Simulation summary

the gas-phase protolysis Sc(Me-amd)Cp2 + HI → Sc(Me-amd)CpI + CpH, Me-amd: N,N'-dimethylacetamidinate | ωB97M-V//ωB97X-D3(BJ) (remark: this method missed its lab check on activation energies) | enthalpic barrier at 298 K from infinitely separated reactants along the singlet reaction path 42.6 kJ mol⁻¹
abstraction reaction Si(CH₃)₄ + CH₃ → Si(CH₂)(CH₃)₃ + CH₄ in the gas phase | r²SCAN-D4//ωB97X-D3(BJ) (remark: the same calculation in ωB97M-V missed its lab check on activation energies) | Δ‡H at 298 K (doublet PES, referenced to separated reactants) 37.1 kJ mol⁻¹
gas-phase formation of BCl₂SCH₃ and HCl from BCl₃ and CH₃SH by protonolysis | PW6B95-D3(BJ)//ωB97X-D3(BJ) (remark: the same calculation in ωB97M-V missed its lab check on activation energies) | enthalpic barrier at 298 K from infinitely separated reactants along the singlet reaction path 61.1 kJ mol⁻¹
Ta(N(CH₃)₂)5 + H → Ta(CH₃NCH₂)(N(CH₃)₂)4 + H₂ in the gas phase | r²SCAN-D4//ωB97X-D3(BJ) (remark: the same calculation in ωB97M-V missed its lab check on activation energies) | Δ‡H at 298 K (doublet PES, referenced to separated reactants) -22.4 kJ mol⁻¹
exchange reaction MoO₂I₂(g) + Al(C₂H₅)₃(g) → MoO₂(C₂H₅)I(g) + Al(C₂H₅)₂I(g) | r²SCAN-D4//ωB97X-D3(BJ) (remark: not checked against measurements; the saddle lies below the separated products) | enthalpic barrier at 298 K from infinitely separated reactants along the singlet reaction path -50.4 kJ mol⁻¹
exchange reaction Si(OCH₃)₄(g) + Zn(C₂H₅)₂(g) → Si(CH₂CH₃)(OCH₃)₃(g) + Zn(C₂H₅)(CH₃O)(g) | ωB97M-V//ωB97X-D3(BJ) (remark: not checked against measurements) | enthalpic barrier at 298 K from infinitely separated reactants along the singlet reaction path 67.5 kJ mol⁻¹
exchange reaction ZnCl₂(g) + SiH(CH₃)₃(g) → ZnHCl(g) + SiCl(CH₃)₃(g) | CCSD(T)//ωB97X-D3(BJ) (remark: not checked against measurements; its basis overbinds saddles with such heavy atoms, so the barrier is probably too low) | enthalpic barrier at 298 K from infinitely separated reactants along the singlet reaction path 76.7 kJ mol⁻¹
the gas-phase ligand exchange AlH2Cl + SiH4 → AlH3 + SiH3Cl | PBE0-D3(BJ)//ωB97X-D3(BJ) (remark: not checked against measurements; the saddle lies below the separated products) | enthalpic barrier at 298 K from infinitely separated reactants along the singlet reaction path 64.6 kJ mol⁻¹
gas-phase formation of TaCl₂F₃ and HF from TaClF₄ and HCl by protonolysis | ωB97M-V//ωB97X-D3(BJ) (remark: this method missed its lab check on activation energies; the saddle lies below the separated products) | enthalpic barrier at 298 K from infinitely separated reactants along the singlet reaction path 17.7 kJ mol⁻¹
gas-phase reaction of NiCl₂ with CH₃CH₂I giving the oxidative-addition product Ni(C₂H₅)Cl₂I | PBE0-D3(BJ)//ωB97X-D3(BJ) (remark: the same calculation in ωB97M-V missed its lab check on activation energies; backside and radical paths weren't searched) | enthalpic barrier at 298 K from infinitely separated reactants along the triplet reaction path 84.5 kJ mol⁻¹
the gas-phase protolysis SiBr2I2 + HI → SiBrI3 + HBr | r²SCAN-D4//ωB97X-D3(BJ) (remark: the same calculation in ωB97M-V missed its lab check on activation energies) | enthalpic barrier at 298 K from infinitely separated reactants along the singlet reaction path 152.7 kJ mol⁻¹
exchange reaction SiHCl₃(g) + Ga(CH₃)₃(g) → SiHCl₂CH₃(g) + Ga(CH₃)₂Cl(g) | ωB97M-V//ωB97X-D3(BJ) (remark: not checked against measurements) | enthalpic barrier at 298 K from infinitely separated reactants along the singlet reaction path 89.5 kJ mol⁻¹